r²SCAN predicts that monoclinic PtAc3O6 (P2/m, #10) has a volume per atom of 16.9 Å³/atom. r²SCAN gives hexagonal Ga3Ni2Sc (P6/mmm, #191) a dNN(Ni–Ga) of 2.45 Å and a dNN(Sc–Ni) of 2.92 Å.